Crystal  Space group  System  Functional  Remark  Result
manganese bismuth phosphide Mn₂BiP₂  No. 194  -  rev-vdW-DF2  -  density of states within about 0.2 eV of the Fermi level 0.762 states/eV per atom; spin polarisation near the Fermi level -47.00 %; largest spin moment on one atom 2.343 μB
titanium bismuth iron oxide TiBiFe₂O₆  No. 146  uniaxially strained by -2.25% along [0001]  PBEsol  not the ground state  density of states within about 0.2 eV of the Fermi level 0.579 states/eV per atom; spin polarisation near the Fermi level -98.23 %; largest spin moment on one atom 3.785 μB; energy relative to the unstrained cell 2.286 meV/atom; uniaxial stress, positive in tension -2.679 GPa